Simulation summary

r²SCAN run on orthorhombic Nb5Si3 (Fmmm), Ir dopant on a Nb site (Ir(Nb)) (site 1 of 3), 1 in every 20 substituted finished: density of states within about 0.4 eV of the Fermi energy = 0.437 states/eV per atom
PBEsol run on rhombohedral Gd4Ca3O9 (R3), Na dopant on a Ca site (Na(Ca)) (site 2 of 3), 1 in every 6 substituted finished: theoretical widest band gap in the vicinity of the Fermi level = 2.528 eV, theoretical energy gap between occupied and unoccupied states = 0.000 eV
r2SCAN+rVV10 run on In2BAs3 (P3m1), Cd substituting for In (site 4 of 4), 1 in 16 (remark: doubtful) finished: ΔE_sub = 0.6 eV
HSE06 run on trigonal Ni2Pt2CoSi4 (P3m1), (11-20) face, film 3.9 angstroms in thickness (remark: doubtful: it includes the strain energy of another functional's geometry) finished: γ_surf = 1.5 J m-2
HISS run on In5As2Sb3 (Imm2), (010) surface, 11.2 Å film finished: theoretical band gap Eg = 1.2 eV [experimental value: bulk InAs0.4Sb0.6 (alloy, F-43m): optical gap = 0.1 eV (298 K, approximate composition of gap minimum; may be raised by Moss-Burstein shift, optical absorption)]
PBEsol run on orthorhombic Cu2YGd3O8 (Amm2) finished: mass per unit volume = 7.810 g/cm3, mean nearest-neighbour distance = 2.104 angstrom, lattice constant a = 5.438 angstrom, cell parameter along the b axis = 5.438 angstrom, c = 11.73 angstrom, average distance d_avg from Gd to the 4 nearest atoms = 2.255 angstrom
HSE03 run on hexagonal Sn2In3PdCa3 (P-62m) finished: density of states within about 0.2 eV of the Fermi energy = 0.245 states/eV per atom
HSE06 run on monoclinic NiCu2GeO5 (C2/m) finished: highest spin moment of any atom = 1.734 μ_B
r²SCAN run on tetragonal Al2ZnPtCa (I4mm), (100) face, film 10.3 angstroms in thickness finished: work function = 4.0 eV
HSE06 run on tetragonal SnAl4SiSe2 (I-4) finished: mass per unit volume = 3.421 g/cm3, mean nearest-neighbour distance = 2.484 angstrom, lattice constant a = 5.827 angstrom, c = 11.80 angstrom, average distance d_avg from Si to the 4 nearest atoms = 2.433 angstrom, average distance d_avg from Sn to the 4 nearest atoms = 2.597 angstrom
r²SCAN run on monoclinic Al8Fe4Ca (C2/m), neutral N interstitial (N(i)), vs. pure elements, 26 atoms/cell (remark: doubtful: it includes the strain energy of another functional's geometry) finished: formation energy = -0.9 eV
r²SCAN run on γ2-Al8Mn5, Mg dopant on an Al site (Mg(Al)) (next to 9 Al and 3 Mn), 1 in every 16 substituted finished: density of states within about 0.4 eV of the Fermi energy = 0.476 states/eV per atom, spin polarisation in the vicinity of the Fermi level = -28.72 %, net μ_spin per cell = 29.35 μ_B, highest spin moment of any atom = 3.488 μ_B
SCAN run on tetragonal SnAu2Mg (P4/mmm), Li dopant on an Au site (Li(Au)), 1 in every 16 substituted (remark: doubtful: it includes the strain energy of another functional's geometry) finished: ΔE_sub = -0.6 eV
SCAN run on SrYPb6 (Fm-3m) (remark: doubtful) finished: formation energy referenced to the Pm-3m phases of YPb3 and SrPb3 = 1.109 meV per atom
WC run on K3AgH4 (Imm2) finished: V/N = 19 Å3/atom
vdW-DF2 run on rhombohedral Al2Zn13 (R-3m), neutral Zn vacancy defect (Vac(Zn)) (9-fold site), simulation box of 30 atoms finished: density of states within about 0.4 eV of the Fermi energy = 0.314 states/eV per atom